First-principles data

Crystal, Space group, Case, Functional, Remark, Result, experiment
trigonal Zr₂Ni₄GaSb (101̄0), P3̄m1, 10.7 Å thick film, HSE03+SOC, doubtful: it includes the strain energy of another functional's geometry, surface energy 2.24 J/m², -
Co8Al, I4/mmm, "(001) surface, 5.2 Å film", PET-OMat-S (machine-learned potential), -, surface energy 2.51 J/m², -
tetragonal MgPt₂Al, I4/mmm, "In(Mg), 1/8 substitution", DFT (PBEsol), -, substitution energy 1.45 eV, -
monoclinic Pd₄Ag₂Cu₃, C2/m, "Hᵢ⁰, 36-atom supercell, elemental reference states", DFT (PBEsol), -, defect formation energy -0.34 eV, -
tetragonal Fe₂CoPd₃ (110), P4/mmm, 7.5 Å thick film, DFT (PBEsol), -, net moment 1.51 μB per atom, -
monoclinic Sc₃Hf₂N₄, C2/m, -, DFT (r2SCAN), -, energy of formation -1.88 eV per atom, -
InGaO₃ II, -, "B(Ga), 1/6 substitution", evGW@r2SCAN, doubtful, theoretical widest gap near the Fermi level 3.174 eV, "undoped InGaO3 (β-Ga2O3 type, C2/m): band gap 3.3 eV (approximate)"
triclinic Y₆CoBr₁₀ (010), P1̄, 8.0 Å thick film, HISS, -, electron affinity 3.25 eV, -
Hf3TiPt18In2, I4mm, -, PET-OMAD-S (machine-learned potential), -, energy of formation -0.85 eV per atom, -
rhombohedral YScN₂ (101̄0), R3̄m, 5.7 Å thick film, PET-MAD-S 1.6+D3(BJ) (machine-learned potential), -, surface energy 3.12 J/m², -
cubic Ti₃Zn₂N, P4₁32, -, DFT (LDA), -, theoretical band gap 0.00 eV, -
cherepanovite (RhAs), -, "(100) surface, 8.4 Å thick film", DFT (r2SCAN), -, work function 4.91 eV, -